DFT results

At the DFT (LDA) level, Fe2PdNi5 in #47 shows an electronic DOS in a window of about ±0.2 eV centered on the Fermi energy of 0.754 states/eV per atom, a near-EF spin polarization of -59.81 % and a maximum spin magnetic moment on a single atom of 2.805 μB. At the hybrid DFT (HSE06) level, BaSrZn2 in #160 shows an electronic DOS in a window of about ±0.2 eV centered on the Fermi energy of 0.763 states/eV per atom and an average vF of 3.498 10⁵ m/s.